Calculated properties

crystal; space group; theory; result
MgAl2B6 (magnesium aluminum boride); P6/mmm; optB86b-vdW; formation energy -0.1 eV per atom
Sr2BeAs2; Cmc21; PBEsol; lowest optical phonon at the zone centre (negative if imaginary) 64.03 cm⁻¹